DFT (r2SCAN) run on zirconium manganese germanide Zr₂MnGe₂ (space group C2/m) finished: average atomic basin volume of zirconium from Bader analysis = 16.1 Å³, average atomic basin volume of manganese from Bader analysis = 14.1 Å³, average atomic basin volume of germanium from Bader analysis = 21.4 Å³
r2SCAN + SOC run on Rh₃Li₃GeO₈ (space group R3̄m) finished: r2SCAN band gap with spin-orbit coupling = 1.75 eV